{"formula": "Al5CuNi", "sg": "R3m", "case": "neutral Al vacancy (site 3 of 5), 28-atom supercell", "xc": "PBEsol", "mean outward shift of the defect site's first shell of neighbours [Å]": -0.021, "largest shift of a host atom [Å]": 0.053}
{"formula": "chalcopyrite CuGaSe2", "sg": "I-42d", "case": "(110) surface, 3.9 Å film", "xc": "PBEsol", "ionization energy [eV]": 5.61}
{"formula": "Al2CuTi3", "sg": "P2/m", "case": "(001)-oriented surface, film thickness 13.6 Å", "xc": "SevenNet-l3i5 (machine-learned potential)", "surface energy [J/m²]": 1.40}
{"formula": "rammelsbergite (NiAs2)", "sg": "Pnnm", "case": "(010)-oriented surface, film thickness 5.8 Å", "xc": "PBE", "work function [eV]": 4.47}
{"formula": "In2GaAl2As5", "sg": "R3m", "xc": "PBEsol", "remark": "doubtful: the gap is so narrow that the bands may be inverted", "hole mass (harmonic mean over directions) [m_e]": 0.067}
{"formula": "Fe2CaP2", "case": "(101)-oriented film, ≈7-Å-thick layer", "xc": "r2SCAN", "remark": "doubtful", "density of states within about 0.2 eV of the Fermi level [states/eV per atom]": 0.993}
{"formula": "fcc Al", "case": "(001)-oriented surface, film thickness 4.0 Å", "xc": "PBEsol", "surface energy [J/m²]": 1.17, "measured": "Al (fcc, Fm-3m): mean surface energy = 1.14 J/m²"}
{"formula": "ordered Ge0.75Sn0.25", "sg": "P21/m", "xc": "PBEsol", "shortest distance between two atoms other than H [Å]": 2.479}
{"formula": "ordered InAs0.5Sb0.5", "sg": "Pmn21", "case": "(100)-oriented surface, film thickness 9.1 Å", "xc": "PBE+D4", "electron affinity [eV]": 3.91}
{"formula": "ordered Cd0.5Mg0.5S0.5Se0.5", "sg": "R3m", "case": "(11-20)-oriented surface, film thickness 6.2 Å", "xc": "HSE06@PBE", "ionization energy [eV]": 6.48}
{"formula": "Bi2O2Se", "sg": "I4/mmm", "case": "(101)-oriented surface, film thickness 7.5 Å", "xc": "LAK", "electron affinity [eV]": 2.65}
{"formula": "ordered Ta0.5Nb0.5N", "sg": "P-6m2", "case": "(11-20)-oriented surface, film thickness 5.9 Å", "xc": "PET-OMAD-S (machine-learned potential)", "surface energy [J/m²]": 2.53}
{"formula": "HfTi", "sg": "C2/m", "xc": "PBEsol", "density of states within about 0.4 eV of the Fermi level [states/eV per atom]": 1.194}
{"formula": "α-Al2O3", "sg": "R-3c", "case": "(10-11) surface, 9.9 Å film", "xc": "r²SCAN+D3(BJ)", "ionization energy [eV]": 7.39}
{"formula": "CdCl2-type CoCl2", "sg": "R-3m", "case": "sheet, 1 layer", "xc": "r²SCAN+rVV10", "largest spin moment on one atom [μB]": 2.603}
{"formula": "B19 IrW", "case": "(100)-oriented surface, film thickness 8.9 Å", "xc": "WC", "density of states within about 0.2 eV of the Fermi level [states/eV per atom]": 0.798}